Ni2BrCl3 (P1, triclinic) | Hartree-Fock (remark: doubtful: it includes the strain energy of another functional's geometry) | energy relative to the composition-weighted average of NiCl2 and NiBr2 in their P21/c forms 2.808 meV per atom